anatase-phase TiO2 in which 2 Y and 1 Mo replace Ti atoms in a cell of 8 formula units (most stable of the configurations tested, unstressed, P1 space group, axes in the ideal anatase setting with a ≤ b) was studied in DFT (LDA) (remark: not checked against measurements; the anatase cell is partly reconstructed; the cell is polar, so this may be a frozen ferroelectric's response; includes local shifts around the defects), where its ionic polarization from formal charges equals 10.8 μC/cm². Within DFT (PBEsol), the 16-formula-unit anatase TiO2 cell containing 2 Y_Ti and 1 oxygen vacancy (V_O) (most stable of the configurations tested, unstressed, P1 space group, axes in the ideal anatase setting with a ≤ b) (remark: not checked against measurements; the anatase cell is probably only metastable; functionals disagree on whether it's polar; the cell is polar, so this may be a frozen ferroelectric's response; includes local shifts around the defects) is found to have an ionic polarization from formal charges of 3.1 μC/cm². Al/Ta co-substituted rutile TiO2 (1 Al and 1 Ta per 8 f.u., each replacing one Ti) ((110) film, biaxial strain ε = -2%, minimum-energy configuration among those sampled, Cm space group, ideal rutile coordinates with a ≤ b) was studied in r²SCAN+rVV10 (remark: not checked against measurements; for one orientation of the dopants; the cell is polar, so this may be a frozen ferroelectric's response; undoped rutile TiO2 comes out much too soft; includes local shifts around the defects), where its ionic polarization from formal charges equals 4.6 μC/cm². TiO2 (anatase, 8 f.u.) with Bi on 1 of the Ti sites and F on 1 of the O sites (energetically most favorable arrangement found, no external stress, Cm space group, axes of the anatase parent cell with a ≤ b) was studied in r²SCAN+rVV10 (remark: not checked against measurements; functionals give different space groups; the cell is polar, so this may be a frozen ferroelectric's response; includes local shifts around the defects), where its ionic polarization from formal charges equals 7.2 μC/cm². Within DFT (PBEsol), TiO2:Al (rutile, 2 Al_Ti + 1 V_O in 16 f.u.) (most stable configuration found, (101)-oriented film at 50% of the strain needed to lattice-match MoO2, P1 symmetry, axes of the ideal rutile cell) (remark: not checked against measurements; the rutile cell can't hold a distortion that may lower it; for one orientation of the dopants; the cell is polar, so this may be a frozen ferroelectric's response; undoped rutile TiO2 comes out much too soft; includes local shifts around the defects) is found to have an ionic polarization from formal charges of 10.6 μC/cm². Within DFT (PBEsol), perovskite SrTiO3 with 3 Sr replaced by Ba in a supercell of 4 formula units (lowest arrangement found, (001) film at +2% biaxial strain, space group Pmm2, pseudocubic axes a ≤ b) (remark: not checked against measurements; for one orientation of the dopants; the cell is polar, so this may be a frozen ferroelectric's response; omits the quantum motion that keeps real SrTiO3 non-polar; includes local shifts around the defects) is found to have an ionic polarization from formal charges of 28.4 μC/cm². Within r²SCAN+rVV10, In/Ta co-substituted rutile TiO2 (1 In and 1 Ta per 8 f.u., each replacing one Ti) (lowest-energy config. found, stress = 0, SG P1, ideal rutile axes, a ≤ b) (remark: not checked against measurements; functionals give different space groups; the cell is polar, so this may be a frozen ferroelectric's response; undoped rutile TiO2 comes out much too soft; includes local shifts around the defects) is found to have an ionic polarization from formal charges of 4.1 μC/cm². perovskite CaTiO3 with 2 substitutional Ta_Ti and 1 V_Ca in 8 formula units (lowest-energy config. found, stress = 0, SG P1, pseudocubic a ≤ b ≤ c) was studied in DFT (PBEsol) (remark: not checked against measurements; the cell is polar, so this may be a frozen ferroelectric's response; includes local shifts around the defects), where its ionic polarization from formal charges equals 14.3 μC/cm². Within r²SCAN+rVV10, rutile TiO2 ((100) film clamped to the lattice of IrO2, space group Pnn2, the ideal rutile cell's axes) (remark: not checked against measurements; the cell is polar, so this may be a frozen ferroelectric's response; undoped rutile TiO2 comes out much too soft) is found to have an ionic polarization from formal charges of 42.4 μC/cm². Within DFT (PBEsol), rutile TiO2 with 1 Nd for Ti and 1 F for O in 8 formula units (lowest arrangement found, stress-free, space group P1, the ideal rutile cell's axes a ≤ b) (remark: not checked against measurements; the rutile cell is partly reconstructed; the cell is polar, so this may be a frozen ferroelectric's response; undoped rutile TiO2 comes out much too soft; includes local shifts around the defects) is found to have an ionic polarization from formal charges of 5.7 μC/cm². rutile-phase TiO2 with 1 substitutional Hf on the Ti sublattice per 8-formula-unit supercell ((110) film clamped to the lattice of IrO2, space group Imm2, the ideal rutile cell's axes a ≤ b) was studied in DFT (PBEsol) (remark: not checked against measurements; functionals give different space groups; for one orientation of the dopants; the cell is polar, so this may be a frozen ferroelectric's response; undoped rutile TiO2 comes out much too soft; includes local shifts around the defects), where its ionic polarization from formal charges equals 32.1 μC/cm². Ti-site co-substituted SrTiO3 perovskite (1 Zn + 2 Ta, 8-f.u. cell) (lowest-energy config. found, stress = 0, SG P1, pseudocubic a ≤ b ≤ c) was studied in r²SCAN+rVV10 (remark: not checked against measurements; the cell is polar, so this may be a frozen ferroelectric's response; its symmetry isn't settled; omits the quantum motion that keeps real SrTiO3 non-polar; includes local shifts around the defects), where its ionic polarization from formal charges equals 8.4 μC/cm².